DFT results

PdAgAl2 [P4/mmm]; r2SCAN; mean Bader charge (Pd): -1.97 e; mean Bader charge (Ag): -1.12 e; mean Bader charge (Al): 1.55 e
MgNiAl9 [P63/mmc]; r2SCAN; width of hyperbolic range: 0.00 eV; mean interband ε2 from 800 to 2500 nm: 77
La2Pt6ZnB [R-3m]; r2SCAN; energy of formation: -0.96 eV/atom
Tl3TeS3 [C2/m]; r²SCAN+rVV10; volume: 29.6 Å³/atom
Cs2KGaH6 [Fm-3m]; r2SCAN; nearest neighbours (Ga–H): 1.78 Å; nearest neighbours (K–H): 2.64 Å; nearest neighbours (Cs–H): 3.16 Å
Ba2PdTaO6 [Fm-3m]; r2SCAN; net moment: 0.00 μB/atom
MoRu2 [C2/m]; r2SCAN; volume: 14.2 Å³/atom
ZrRhIr2 [P4/mmm]; r2SCAN; shear modulus: 152 GPa; Young's modulus: 383 GPa; Poisson ratio: 0.26; density: 15.6 g/cm³; hydrostatic bulk modulus: 270 GPa; universal anisotropy index: 0.45
Cu2AuSbSe4 [I-42m]; r2SCAN; volume: 24.0 Å³/atom
Rb3LuSb2O6 [P-3m1]; r2SCAN; electron density of states mass: 1.3 m_e; effective density of conduction states at 300 K: 3.6e+19 per cm³; distance to the next conduction band: 0.94 eV; hole mass: 1.1 m_e; hole density of states mass: 1.0 m_e; effective density of valence states at 300 K: 2.7e+19 per cm³
Ni2FeAl [Fm-3m]; r2SCAN; interband ε2 (3 eV): 12; interband ε2 (5 eV): 6.2
Ba4Hg3Tl [I4/mmm]; r2SCAN; electrons per atom (filled shells, Tl 6p): 3.2; band centre from the Fermi level (filled shells, Tl 6p): -0.84 eV
C10H12IN5O3 [P21]; r²SCAN+rVV10 shifted to the HSE06 gap; refractive index at 589 nm (along b): 1.61; refractive index at 589 nm (nearly perpendicular to the ab plane): 1.91; refractive index at 589 nm (at 8° from a): 1.99
BaRhIrGa2 [I-4m2]; r2SCAN; colour CIELAB (L*): 76; colour CIELAB (a*): 2; colour CIELAB (b*): 1; colour CIELAB (C*): 2
Co3Ni7 [Amm2]; r2SCAN; states at the Fermi level per eV per atom of its element (Co 3d): 0.78; states at the Fermi level per eV per atom of its element (Ni 3d): 0.74
HfNiRh2 [P4/mmm]; r2SCAN; shear modulus: 103 GPa; Young's modulus: 266 GPa; Poisson ratio: 0.29; density: 12.8 g/cm³; hydrostatic bulk modulus: 214 GPa; universal anisotropy index: 0.61
Ba2SbO2Se2 [I4/mmm]; r2SCAN; reflectance (450 nm): 25 %; reflectance (550 nm): 21 %; reflectance (633 nm): 21 %; reflectance (650 nm): 21 %
Ti8Bi9 [P4/nmm]; r2SCAN; theoretical band gap with spin-orbit coupling: 0.00 eV
Tl2SnS3 [P-1]; r²SCAN+rVV10; energy above hull: 45 meV/atom; cohesive energy: 3.37 eV/atom; density: 6.06 g/cm³; formation energy with spin-orbit coupling: -0.421 eV/atom; vs experiment: Tl2SnS3 (monoclinic, C2/m): density 6.34 g/cm³
KF4 [P4/mbm]; r2SCAN; energy of formation: -1.19 eV/atom
Cd5ZnBr12 [C2/m]; r²SCAN+rVV10; hole mass (along b): 2.7 m_e; hole mass (at 3° from a): 2.7 m_e; hole mass (at 3° from the normal to the ab plane): 4.9 m_e
K2DyTmTe4 [P2/m]; r²SCAN+rVV10 (remark: 4f levels left out); energy above hull: 0.0 meV/atom; density: 5.56 g/cm³; formation energy with spin-orbit coupling: -1.628 eV/atom
Sr3ZnAl3 [C2/m]; r2SCAN; interband ε2 (3 eV): 9.3; interband ε2 (5 eV): 4.1
NaScTe4 [P4/nbm]; r²SCAN+rVV10; field gradient Vzz (Na): 0.057 ×10²¹ V/m²; field gradient's asymmetry (Na): 0.00; quadrupole coupling size (Na): 0.144 MHz; highest NQR line (Na): 0.072 MHz; field gradient Vzz (Sc): 1.33 ×10²¹ V/m²; field gradient's asymmetry (Sc): 0.00